A Ti(Si)-Va(N) pair in β-silicon nitride (P63/m) was studied in HSE06 hybrid DFT, where its (+1/+3) charge transition level above the VBM equals 0.32 eV, its (+1/+3) charge transition level below the CBM equals 5.46 eV, its (0/+1) charge transition level above the VBM equals 1.87 eV, its (0/+1) charge transition level below the CBM equals 3.91 eV, its (-1/0) charge transition level above the VBM equals 2.83 eV and its (-1/0) charge transition level below the CBM equals 2.94 eV.

Si(As) in NbO(AsO4) (P4/n) was studied in HSE06 hybrid DFT, where its (0/+1) charge transition level above the VBM equals 0.41 eV, its (0/+1) charge transition level below the CBM equals 4.42 eV, its (-1/0) charge transition level above the VBM equals 0.80 eV and its (-1/0) charge transition level below the CBM equals 4.04 eV.

Within r2SCAN with HSE06 band edges, As(S) in IrPS (P213) is found to have a (-1/0) charge transition level above the VBM of 0.23 eV and a (-1/0) charge transition level below the CBM of 2.48 eV.

A La(Al)-Va(Al) pair in α-aluminum oxide (R-3c) was studied in r2SCAN meta-GGA (remark: La_Al–v_Al(-3) may not be converged; La_Al–v_Al can rearrange into a lower defect), where its (-3/-1) charge transition level above the VBM equals 1.62 eV.

S(As) in FeSi4As4 (P1) (crystallographic site 1a located at 0.16, 0.02, 0.31) was studied in HSE06 hybrid DFT, where its (0/+1) charge transition level above the VBM equals 1.71 eV and its (0/+1) charge transition level below the CBM equals 0.03 eV.

Within r2SCAN with HSE06 band edges, Cl(O) in tetragonal zirconium dioxide (remark: further charges may be stable) is found to have a (0/+1) charge transition level above the VBM of 5.18 eV and a (0/+1) charge transition level below the CBM of 0.52 eV.

Within HSE06 hybrid DFT, Sn(Zn) in chalcopyrite zinc tin nitride (remark: further charges may be stable) is found to have a (+1/+2) charge transition level above the VBM of 1.14 eV, a (+1/+2) charge transition level below the CBM of 0.03 eV, a (0/+1) charge transition level above the VBM of 1.17 eV and a (0/+1) charge transition level below the CBM of 0.00 eV.

Within DD-RSH-CAM, N(O) in double perovskite Sr2YSbO6 (crystallographic site 4e, x/a = 0.27, y/b = 0.7, z/c = 0.04) is found to have a (0/+1) charge transition level above the VBM of 2.78 eV, a (0/+1) charge transition level below the CBM of 4.55 eV, a (-1/0) charge transition level above the VBM of 3.75 eV and a (-1/0) charge transition level below the CBM of 3.57 eV.

Ge on Zr's site in ZrGe2O6 (C2/c) was studied in r2SCAN with HSE06 band edges, where its (0/+1) charge transition level above the VBM equals 1.12 eV, its (0/+1) charge transition level below the CBM equals 4.93 eV, its (-2/0) charge transition level above the VBM equals 4.91 eV and its (-2/0) charge transition level below the CBM equals 1.14 eV.

S(Zn) in MgZn2S3 (Imm2) was studied in r2SCAN with HSE06 band edges, where its (+1/+2) charge transition level above the VBM equals 0.37 eV, its (+1/+2) charge transition level below the CBM equals 3.32 eV, its (0/+1) charge transition level above the VBM equals 0.82 eV, its (0/+1) charge transition level below the CBM equals 2.87 eV, its (-1/0) charge transition level above the VBM equals 1.97 eV and its (-1/0) charge transition level below the CBM equals 1.72 eV.

N(Se) in LaBi3Se6 (P21/m) (crystallographic site 2e, x/a = 0.97, y/b = 0.25, z/c = 0.11) was studied in r2SCAN+rVV10 with HSE06 band edges (remark: further charges may be stable), where its (-1/+2) charge transition level above the VBM equals 0.26 eV and its (-1/+2) charge transition level below the CBM equals 1.31 eV.

Within DD-RSH-CAM, interstitial S in hexagonal Y2O2S (P-3m1) (remark: further charges may be stable) is found to have a (-2/0) charge transition level above the VBM of 3.06 eV and a (-2/0) charge transition level below the CBM of 1.82 eV.

Ga(Ti) in alpha-PbO2-type titania was studied in r2SCAN with HSE06 band edges, where its (-1/0) charge transition level above the VBM equals 0.61 eV and its (-1/0) charge transition level below the CBM equals 3.59 eV.

Within r2SCAN with HSE06 band edges, O vacancy in SrBi2Ta2O9 (Aea2) (site 4a at 0 0 0.49) (remark: further charges may be stable; By its imaginary polar vibration the perfect crystal would distort at 0 K, and these numbers are for the undistorted form) is found to have a (+1/+2) charge transition level above the VBM of 3.69 eV, a (+1/+2) charge transition level below the CBM of 0.01 eV, a (0/+1) charge transition level above the VBM of 3.70 eV and a (0/+1) charge transition level below the CBM of 0.00 eV.

N(Se) in W2SeS3 (Pm) was studied in r2SCAN+rVV10 with HSE06 band edges, where its (-1/0) charge transition level above the VBM equals 0.09 eV and its (-1/0) charge transition level below the CBM equals 1.44 eV.

Within r2SCAN+rVV10 with HSE06 band edges, Sb(S) in RbSbS2 (P-1) (crystallographic site 2i, (x, y, z) = (0.29, 0.38, 0.62)) is found to have a (+1/+3) charge transition level above the VBM of 0.89 eV, a (+1/+3) charge transition level below the CBM of 1.80 eV, a (0/+1) charge transition level above the VBM of 1.04 eV, a (0/+1) charge transition level below the CBM of 1.65 eV, a (-1/0) charge transition level above the VBM of 1.36 eV and a (-1/0) charge transition level below the CBM of 1.33 eV.